amorphous SiO2 with 4.1 OH per nm², Cl atom (in Cl3Si; bonded to Si; one of 3 alike) of the adsorbed product of the step O-H* + Si(nPr)Cl3 → O-SiCl3* + C3H8, coverage 0.69 per nm² / r2SCAN ΔSCF on r2SCAN+rVV10 geometries (remark: not checked against measurements; one small patch, and a learned potential made the glass; the surface is metastable, as it has a lower form; the product may have lower forms) / core-level Cl 2p3/2 binding-energy shift (relative to Cl bonded to Si in gaseous Si(nPr)Cl3) 0.09 eV / initial-state part of the Cl 2p3/2 shift (relative to Cl bonded to Si in gaseous Si(nPr)Cl3) 0.54 eV / final-state (screening) part of the Cl 2p3/2 shift (relative to Cl bonded to Si in gaseous Si(nPr)Cl3) -0.45 eV
Si(100)-(2×1), with one H on each dimer atom, Cl atom (in Cl3In; bonded to In, and to Si of the surface) of reacted InCl3 (inserted into a surface Si-Si bond), coverage 0.85 per nm² / PBEsol ΔSCF on r2SCAN+rVV10 geometries (remark: not checked against measurements; other products may be lower) / core-level Cl 2p3/2 binding-energy shift (relative to Cl bonded to In in gaseous InCl3) -1.64 eV
bare Mo(110), Cl atom (bonded to Si, and to Mo of the surface; one of 2 alike) of intact adsorbed Si(nPr)Cl3, coverage 0.89 per nm² / r2SCAN ΔSCF on r2SCAN+rVV10 geometries (remark: not checked against measurements; at best metastable, as a reacted form is lower) / core-level Cl 2p3/2 binding-energy shift (relative to Cl bonded to Si in gaseous Si(nPr)Cl3, after adding the adsorbate-free surface's work function) -0.85 eV / initial-state part of the Cl 2p3/2 shift (relative to Cl bonded to Si in gaseous Si(nPr)Cl3, after adding the adsorbate-free surface's work function) 1.68 eV / final-state (screening) part of the Cl 2p3/2 shift (relative to Cl bonded to Si in gaseous Si(nPr)Cl3, after adding the adsorbate-free surface's work function) -2.53 eV
O-covered Ir(111) (0.25 ML, fcc sites, 2×2), Cl atom (in Cl4Ta; bonded to Ta, and to Ir of the surface; Cl-Ta 2.56 Å, Cl-surface Ir 2.40 Å; one of 2 alike) of reacted TaCl5 (split into Cl4Ta (on Ir and O) and Cl (on Ir)), coverage 0.98 × 10¹⁴ cm⁻² / RPBE ΔSCF on r2SCAN+rVV10 geometries (remark: not checked against measurements; other products may be lower) / core-level Cl 2p3/2 binding-energy shift (relative to Cl bonded to Ta in gaseous TaCl5, the mean over its unlike such atoms, after adding the adsorbate-free surface's work function) -2.26 eV
surface-hydroxylated (0001) α-Al2O3 (areal density of bridging OH = 15.3 nm⁻²), Cl atom (in Cl2Ti; bonded to Ti; one of 2 alike) of the adsorbed product of the step O-H* + O-TiCl3* → (O)2TiCl2* + HCl (earlier: TiCl4 binds at O-H and loses Cl as HCl), coverage 0.73 × 10¹⁴ cm⁻² / PBEsol ΔSCF on r2SCAN+rVV10 geometries (remark: not checked against measurements; the product may have lower forms) / core-level Cl 2p3/2 binding-energy shift (relative to Cl bonded to Ti in gaseous TiCl4) -3.68 eV
hydroxylated monoclinic HfO2(-111), with 2.3 terminal OH and 2.3 bridging OH per nm², Cl atom (in Cl5Si2; bonded to Si; Cl-Si 2.04 Å; one of 2 alike) of reacted Si2Cl6 (split into Cl5Si2 (on Hf and O) and Cl (on Hf)), coverage 0.76 per nm² / PBEsol ΔSCF on r2SCAN+rVV10 geometries (remark: not checked against measurements; other products may be lower) / core-level Cl 2p3/2 binding-energy shift (relative to Cl bonded to Si in gaseous Si2Cl6) -1.85 eV
Ru(0001) (clean surface), Cl atom (bonded to 3 Ru of the surface) of reacted Si(nPr)Cl3 (split into C3H7Cl2Si (on Ru) and Cl (on Ru)), coverage 0.99 × 10¹⁴ cm⁻² / r2SCAN ΔSCF on r2SCAN+rVV10 geometries (remark: not checked against measurements; other products may be lower) / core-level Cl 2p3/2 binding-energy shift (relative to Cl bonded to Si in gaseous Si(nPr)Cl3, after adding the adsorbate-free surface's work function) -2.21 eV / initial-state part of the Cl 2p3/2 shift (relative to Cl bonded to Si in gaseous Si(nPr)Cl3, after adding the adsorbate-free surface's work function) 1.10 eV / final-state (screening) part of the Cl 2p3/2 shift (relative to Cl bonded to Si in gaseous Si(nPr)Cl3, after adding the adsorbate-free surface's work function) -3.31 eV
bare (110) face of RuAl, Cl atom (in Cl3OW; bonded to W) of reacted WOCl4 (split into Cl3OW (on Al and Ru) and Cl (on Al and Ru)), coverage 1.00 × 10¹⁴ cm⁻² / r2SCAN ΔSCF on r2SCAN+rVV10 geometries (remark: not checked against measurements; other products may be lower) / core-level Cl 2p3/2 binding-energy shift (relative to Cl bonded to W in gaseous WOCl4, after adding the adsorbate-free surface's work function) -2.71 eV / initial-state part of the Cl 2p3/2 shift (relative to Cl bonded to W in gaseous WOCl4, after adding the adsorbate-free surface's work function) -0.72 eV / final-state (screening) part of the Cl 2p3/2 shift (relative to Cl bonded to W in gaseous WOCl4, after adding the adsorbate-free surface's work function) -1.99 eV